| compound | symmetry | method | calculated excess of the least direct gap over the band gap by G0W0, before the exciton [eV] |
|---|---|---|---|
| Lu3RhS6 | Fdd2 | G₀W₀@r2SCAN | 0.01 |